At the DFT-r2SCAN level, orthorhombic YMoN₃ (Pmc2₁, #26) (evaluated at temperature T = 300 K) shows a lattice thermal conductivity (a) of 8.0 W/(m K), a lattice thermal conductivity (b) of 6.6 W/(m K) and a lattice thermal conductivity (c) of 5.1 W/(m K).
At the DFT-r2SCAN level, trigonal Hf₂(CN₂)N₂ (P3̄m1, #164) (evaluated at temperature T = 300 K) shows a lattice thermal conductivity (a) of 3.8 W/(m K), a lattice thermal conductivity (b) of 3.8 W/(m K) and a lattice thermal conductivity (c) of 3.0 W/(m K).
According to r2SCAN+rVV10, tetragonal MgHgSn₂As₄ (I4̄, #82) (evaluated at temperature T = 300 K) has a lattice thermal conductivity of 2.4 W/(m K), an isotopically pure lattice thermal conductivity of 2.4 W/(m K), a lattice thermal conductivity in 100 nm grains of 1.3 W/(m K), a lattice thermal diffusivity of 1.7 mm²/s, an isochoric heat capacity of 1.41 MJ/(m³ K) and a heat capacity weighted anharmonic linewidth percent of frequency of 1.9.
According to r2SCAN+U, Ca2NiPtO6 (P21/c) (at 300 K) (remark: metallic, and in good metals electrons carry most of the heat; the lattice part leaves out scattering by electrons, so may be too high) has a lattice thermal conductivity (a) of 3.6 W/(m K), a lattice thermal conductivity (b) of 3.9 W/(m K) and a lattice thermal conductivity (c) of 4.0 W/(m K).
At the r2SCAN+rVV10 level, 2H-moly disulfide (P6₃/mmc, #194) (evaluated at temperature T = 600 K) shows a lattice thermal conductivity of 34 W/(m K), an isotopically pure lattice thermal conductivity of 37 W/(m K), a lattice thermal conductivity in 100 nm grains of 19 W/(m K), a lattice thermal diffusivity of 15 mm²/s, an isochoric heat capacity of 2.19 MJ/(m³ K) and a heat capacity weighted anharmonic linewidth percent of frequency of 0.44.
At the DFT-r2SCAN level, CaGe(BO3)2 (R-3) (at 600 K) shows a lattice thermal conductivity (a) of 7.6 W/(m K), a lattice thermal conductivity (b) of 7.6 W/(m K) and a lattice thermal conductivity (c) of 4.1 W/(m K).
According to DFT-r2SCAN, AgCu(SeO4)2 (P-1) (at 300 K) has a lattice thermal conductivity of 2.8 W/(m K), an isotopically pure lattice thermal conductivity of 2.8 W/(m K), a lattice thermal conductivity in 100 nm grains of 2.2 W/(m K), a lattice thermal diffusivity of 1.2 mm²/s, an isochoric heat capacity of 2.34 MJ/(m³ K) and a heat capacity weighted anharmonic linewidth percent of frequency of 3.4.
According to r2SCAN+rVV10, rhombohedral MgIn₂Se₄ (magnesium indium selenide) (R3̄m, #166) (evaluated at temperature T = 600 K) has a lattice thermal conductivity (a) of 3.9 W/(m K), a lattice thermal conductivity (b) of 3.9 W/(m K) and a lattice thermal conductivity (c) of 0.74 W/(m K).
According to r2SCAN+U, triclinic CaCrP₂O₇ (P1̄, #2) (evaluated at temperature T = 300 K) has a lattice thermal conductivity (a) of 2.3 W/(m K), a lattice thermal conductivity (b) of 3.1 W/(m K) and a lattice thermal conductivity (c) of 1.6 W/(m K).
According to DFT-r2SCAN, tetragonal Li₂RuF₆ (P4₂/mnm, #136) (evaluated at temperature T = 300 K) has a lattice thermal conductivity of 3.0 W/(m K), an isotopically pure lattice thermal conductivity of 3.0 W/(m K), a lattice thermal conductivity in 100 nm grains of 2.6 W/(m K), a lattice thermal diffusivity of 0.96 mm²/s, an isochoric heat capacity of 3.13 MJ/(m³ K) and a heat capacity weighted anharmonic linewidth percent of frequency of 4.6.
At the DFT-r2SCAN level, monoclinic Cu₂Si₂AsP₃ (C2, #5) (evaluated at temperature T = 300 K) (remark: metallic, and in good metals electrons carry most of the heat; the lattice part leaves out scattering by electrons, so may be too high) shows a lattice thermal conductivity of 11 W/(m K), an isotopically pure lattice thermal conductivity of 11 W/(m K), a lattice thermal conductivity in 100 nm grains of 5.3 W/(m K), a lattice thermal diffusivity of 5.5 mm²/s, an isochoric heat capacity of 1.96 MJ/(m³ K) and a heat capacity weighted anharmonic linewidth percent of frequency of 0.99.
According to DFT-r2SCAN, hexagonal zinc monosulfide (evaluated at temperature T = 600 K) has a lattice thermal conductivity (a) of 14 W/(m K), a lattice thermal conductivity (b) of 14 W/(m K) and a lattice thermal conductivity (c) of 15 W/(m K).
According to DFT-r2SCAN, phe-beryllium phosphorus nitride (evaluated at temperature T = 600 K) has a lattice thermal conductivity (a) of 28 W/(m K), a lattice thermal conductivity (b) of 28 W/(m K) and a lattice thermal conductivity (c) of 44 W/(m K).
According to r2SCAN+U, trigonal SrMoSbO₆ (P3̄1c, #163) (evaluated at temperature T = 300 K) has a lattice thermal conductivity of 3.1 W/(m K), an isotopically pure lattice thermal conductivity of 3.1 W/(m K), a lattice thermal conductivity in 100 nm grains of 2.5 W/(m K), a lattice thermal diffusivity of 1.4 mm²/s, an isochoric heat capacity of 2.19 MJ/(m³ K) and a heat capacity weighted anharmonic linewidth percent of frequency of 3.7.
At the DFT-r2SCAN level, Cu4TiTe4 (I-42m) (at 300 K) shows a lattice thermal conductivity of 3.8 W/(m K), an isotopically pure lattice thermal conductivity of 3.8 W/(m K), a lattice thermal conductivity in 100 nm grains of 2.0 W/(m K), a lattice thermal diffusivity of 2.3 mm²/s, an isochoric heat capacity of 1.67 MJ/(m³ K) and a heat capacity weighted anharmonic linewidth percent of frequency of 2.0.
According to DFT-r2SCAN, tetragonal ZnPtTeO₆ (P4₂nm, #102) (evaluated at temperature T = 600 K) has a lattice thermal conductivity of 7.8 W/(m K), an isotopically pure lattice thermal conductivity of 7.9 W/(m K), a lattice thermal conductivity in 100 nm grains of 5.8 W/(m K), a lattice thermal diffusivity of 2.3 mm²/s, an isochoric heat capacity of 3.45 MJ/(m³ K) and a heat capacity weighted anharmonic linewidth percent of frequency of 2.1.
At the r2SCAN+U level, monoclinic CoNbO₄ (C2/m, #12) (evaluated at temperature T = 300 K) shows a lattice thermal conductivity of 27 W/(m K), an isotopically pure lattice thermal conductivity of 27 W/(m K), a lattice thermal conductivity in 100 nm grains of 14 W/(m K), a lattice thermal diffusivity of 11 mm²/s, an isochoric heat capacity of 2.48 MJ/(m³ K) and a heat capacity weighted anharmonic linewidth percent of frequency of 0.76.
According to DFT-r2SCAN, orthorhombic InSiP₃ (Pnma, #62) (evaluated at temperature T = 600 K) has a lattice thermal conductivity of 1.8 W/(m K), an isotopically pure lattice thermal conductivity of 1.8 W/(m K), a lattice thermal conductivity in 100 nm grains of 1.4 W/(m K), a lattice thermal diffusivity of 0.95 mm²/s, an isochoric heat capacity of 1.93 MJ/(m³ K) and a heat capacity weighted anharmonic linewidth percent of frequency of 3.3.
According to DFT-r2SCAN, Föppl-structure dilithium peroxide (evaluated at temperature T = 300 K) has a lattice thermal conductivity of 6.8 W/(m K), an isotopically pure lattice thermal conductivity of 6.8 W/(m K), a lattice thermal conductivity in 100 nm grains of 6.1 W/(m K), a lattice thermal diffusivity of 1.8 mm²/s, an isochoric heat capacity of 3.81 MJ/(m³ K) and a heat capacity weighted anharmonic linewidth percent of frequency of 4.0.
At the r2SCAN+U level, CoB4O7 (Cmcm) (at 300 K) shows a lattice thermal conductivity (a) of 20 W/(m K), a lattice thermal conductivity (b) of 22 W/(m K) and a lattice thermal conductivity (c) of 24 W/(m K).
According to DFT-r2SCAN, cubic NiCo₅S₈ (F4̄3m, #216) (evaluated at temperature T = 600 K) (remark: metallic, and in good metals electrons carry most of the heat; the lattice part leaves out scattering by electrons, so may be too high) has a lattice thermal conductivity of 9.0 W/(m K), an isotopically pure lattice thermal conductivity of 9.1 W/(m K), a lattice thermal conductivity in 100 nm grains of 5.9 W/(m K), a lattice thermal diffusivity of 3.3 mm²/s, an isochoric heat capacity of 2.71 MJ/(m³ K) and a heat capacity weighted anharmonic linewidth percent of frequency of 1.3.
According to DFT-r2SCAN, M'-holmium orthotantalate (evaluated at temperature T = 600 K) has a lattice thermal conductivity (a) of 4.0 W/(m K), a lattice thermal conductivity (b) of 2.6 W/(m K) and a lattice thermal conductivity (c) of 4.0 W/(m K).
According to r2SCAN+rVV10, YBiOS2 (P4/nmm) (at 300 K) has a lattice thermal conductivity of 4.7 W/(m K), an isotopically pure lattice thermal conductivity of 4.7 W/(m K), a lattice thermal conductivity in 100 nm grains of 3.9 W/(m K), a lattice thermal diffusivity of 2.7 mm²/s, an isochoric heat capacity of 1.74 MJ/(m³ K) and a heat capacity weighted anharmonic linewidth percent of frequency of 2.9.
According to r2SCAN+rVV10, olivine-type Mn₂SnSe₄ (evaluated at temperature T = 300 K) has a lattice thermal conductivity (a) of 0.86 W/(m K), a lattice thermal conductivity (b) of 1.3 W/(m K) and a lattice thermal conductivity (c) of 1.6 W/(m K).
At the r2SCAN+U level, monoclinic Mn₅CrO₈ (C2/m, #12) (evaluated at temperature T = 300 K) shows a lattice thermal conductivity (a) of 12 W/(m K), a lattice thermal conductivity (b) of 13 W/(m K) and a lattice thermal conductivity (c) of 14 W/(m K).
At the r2SCAN+rVV10 level, CrP2S6 (R3) (at 300 K) (remark: metallic, and in good metals electrons carry most of the heat; the lattice part leaves out scattering by electrons, so may be too high) shows a lattice thermal conductivity (a) of 11 W/(m K), a lattice thermal conductivity (b) of 11 W/(m K) and a lattice thermal conductivity (c) of 2.0 W/(m K).
At the DFT-r2SCAN level, tetragonal YbClF (P4/nmm, #129) (evaluated at temperature T = 600 K) shows a lattice thermal conductivity (a) of 1.7 W/(m K), a lattice thermal conductivity (b) of 1.7 W/(m K) and a lattice thermal conductivity (c) of 0.79 W/(m K).
At the r2SCAN+U level, Rb2FeF5 (Pnma) (at 300 K) shows a lattice thermal conductivity of 0.83 W/(m K), an isotopically pure lattice thermal conductivity of 0.84 W/(m K), a lattice thermal conductivity in 100 nm grains of 0.78 W/(m K), a lattice thermal diffusivity of 0.37 mm²/s, an isochoric heat capacity of 2.24 MJ/(m³ K) and a heat capacity weighted anharmonic linewidth percent of frequency of 6.5.
According to r2SCAN+rVV10, orthorhombic CaAl₂Se₄ (Cccm, #66) (evaluated at temperature T = 600 K) has a lattice thermal conductivity (a) of 2.0 W/(m K), a lattice thermal conductivity (b) of 0.80 W/(m K) and a lattice thermal conductivity (c) of 0.83 W/(m K).
At the DFT-r2SCAN level, orthorhombic BiNbO₄ (bismuth orthoniobate) (Pnna, #52) (evaluated at temperature T = 300 K) shows a lattice thermal conductivity (a) of 3.1 W/(m K), a lattice thermal conductivity (b) of 2.5 W/(m K) and a lattice thermal conductivity (c) of 2.1 W/(m K).
According to DFT-r2SCAN, monoclinic Ca₂Pd₃O₈ (C2/m, #12) (evaluated at temperature T = 300 K) has a lattice thermal conductivity of 18 W/(m K), an isotopically pure lattice thermal conductivity of 18 W/(m K), a lattice thermal conductivity in 100 nm grains of 9.7 W/(m K), a lattice thermal diffusivity of 7.4 mm²/s, an isochoric heat capacity of 2.44 MJ/(m³ K) and a heat capacity weighted anharmonic linewidth percent of frequency of 0.68.
According to DFT-r2SCAN, Bi2Al4O9 (Pbam) (at 300 K) has a lattice thermal conductivity (a) of 7.9 W/(m K), a lattice thermal conductivity (b) of 9.2 W/(m K) and a lattice thermal conductivity (c) of 9.3 W/(m K).